{"compound": "ZrTiN2", "space_group": "P2/m", "system": "-1.2% uniaxial strain along [001]", "method": "DFT-PBEsol", "maximum first-shell Ti–neighbour separation r_max [Å]": 2.184, "mean transverse strain ε_trans [%]": 0.344}
{"compound": "Hf1 O8 Zr3", "space_group": "#115", "method": "GLLB-SC", "theoretical bandgap [eV]": 7.29}
{"compound": "Mo2 S3 Se1", "space_group": "#25", "system": "under biaxial strain of +3.6% in the (010) plane, other dimensions fixed", "method": "GFN1-xTB (tight binding)", "remark": "doubtful: it relaxed to a cell whose proportions differ from the given one's by over 8%", "effective mass of electrons [m_0]": 0.80}
{"compound": "tetragonal WO₃", "space_group": "#129", "method": "PET-MAD-S 1.6 (machine-learned potential)", "lowest ω_opt(Γ) (< 0 if imaginary) [cm-1]": -120.7}
{"compound": "KMnP", "space_group": "P4/nmm", "method": "DFT (LDA)", "remark": "not the ground state", "net magnetization [μB/atom]": 0.53}
{"compound": "Al2 Se1 Te1", "space_group": "#160", "method": "PBE+D3(BJ)", "remark": "doubtful", "effective mass of electrons [m_0]": 0.40}
{"compound": "Ge2ZrSiO6", "space_group": "Amm2", "method": "DFT-PBE", "theoretical bandgap [eV]": 2.68}
{"compound": "O8 Si1 Sn3", "space_group": "#47", "system": "under biaxial strain of +2% in the (010) plane, other dimensions fixed", "method": "r2SCAN+rVV10", "directional harmonic mean hole mass ⟨1/m_h*⟩⁻¹ [m_0]": 2.071}
{"compound": "Hf1 Se6 Ti1 Zr1", "space_group": "#156", "method": "r2SCAN+rVV10", "remark": "doubtful: it includes the strain energy of another functional's geometry", "enthalpy of formation [eV/atom]": -1.09}
{"compound": "Cd2 Pb1 S2 Se1", "space_group": "#156", "method": "DFT (LDA)", "mean atomic volume [Å³ per atom]": 27.8}
{"compound": "Al1 Ga2 N3", "space_group": "#71", "system": "under uniaxial strain of -3% in the [100] direction", "method": "DFT-PBEsol", "maximum first-shell N–neighbour separation r_max [Å]": 2.116, "mean transverse strain ε_trans [%]": 0.641}
{"compound": "Ge1 Ni4 Si1", "space_group": "#187", "system": "cell parameters taken from Ir₄SiGe", "method": "optB86b-vdW", "density of states within about 0.2 eV of the Fermi energy [states/eV per atom]": 0.763}